First-principles data

According to r2SCAN, the (100) surface of Ga2AsSb [Pmn21] (10.4 Å film) has an ionization potential of 4.94 eV.
At the PBEsol+D3(BJ) level, the trigonal Al2BP2As(11-20) surface [#156] (7.4 Å film) shows an ionization potential of 5.25 eV.
At the optB88-vdW level, the orthorhombic Cd4ZnSe2Te3(010) surface [#44] (4.4 Å film) shows an ionization potential of 5.55 eV.
At the PBEsol level, the trigonal InAlPSb(11-20) surface [#156] (4.2 Å film) shows an ionization potential of 5.40 eV.
According to HSE06, the rhombohedral Ga3AlP2Sb2(11-20) surface [#160] (4.1 Å film) has an ionization potential of 5.74 eV.
At the optB88-vdW level, a free-standing 2D crystal of Sc2As2STe5 (remark: doubtful) shows an ionization potential of 4.98 eV.
According to r2SCAN, the tetragonal Cs2SnBr4I2(101) surface [#139] (12.8 Å film) has an ionization potential of 6.17 eV.
According to BEEF-vdW, the rhombohedral Cd2Zn3S2Se3(11-20) surface [#160] (6.0 Å film) has an ionization potential of 6.02 eV.
At the HSE06 level, a neutral missing Ti atom (V_Ti) in a sheet of HfTiSnS6 (36-atom cell) shows an ionization potential of 6.92 eV.
According to r2SCAN, the orthorhombic Sn2Ge3SeTe4(010) surface [#44] (12.0 Å film) has an ionization potential of 3.85 eV.
At the HSEsol level, the monoclinic La3AgO6(110) surface [#10] (12.7 Å film) shows an ionization potential of 6.40 eV.
At the HSE06 level, a (001) film of Ca2CdO3 (about 10 Å thick ({110} on the underlying cubic axes), with Mg for the outermost Ca) shows an ionization potential of 5.35 eV.
At the r2SCAN+D3(BJ) level, a free-standing 2D crystal of monoclinic Sn4SSe7 [#8] (1 layer) (remark: doubtful) shows an ionization potential of 6.31 eV.
According to PBEsol, the rhombohedral CdHg3Se2Te2(11-20) surface [#160] (6.7 Å film) has an ionization potential of 5.13 eV.
At the HSE06 level, the orthorhombic VO2(100) surface [#63] (8.4 Å film) shows an ionization potential of 6.48 eV.
According to HISS, the orthorhombic CdHg4S2Se3(100) surface [#44] (4.3 Å film) has an ionization potential of 6.25 eV.
According to r2SCAN+D3(BJ), a free-standing 2D crystal of orthorhombic MgSn7O8 [#38] (2 layers) (remark: doubtful) has an ionization potential of 4.53 eV.
At the r2SCAN level, the rhombohedral RbLaS2(11-20) surface [#166] (8.5 Å film) shows an ionization potential of 4.51 eV.
According to PBEsol, the β-PbO2(110) surface [#136] (7.1 Å film) has an ionization potential of 7.64 eV.
At the HSE06 level, the monoclinic Ga3AlN2As2(010) surface [#8] (5.3 Å film) shows an ionization potential of 5.47 eV.
According to HSE06, the tetragonal Rb2TeCl6(101) surface [#87] (17.7 Å film) has an ionization potential of 6.66 eV.
At the HSE06 level, the monoclinic MgCd2Zn2S5(010) surface [#8] (3.9 Å film) shows an ionization potential of 6.85 eV.
At the HSE06 level, a thin (001)-oriented layer of AgFeO2 (about 10 Å thick (on the ordered crystal's own axes)) (remark: doubtful: the run may have ended in a false, metastable or unconverged electronic or spin state) shows an ionization potential of 5.64 eV.
At the vdW-DF-cx level, the triclinic BaAs2Te2Se6(110) surface [#2] (4.3 Å film) shows an ionization potential of 4.54 eV.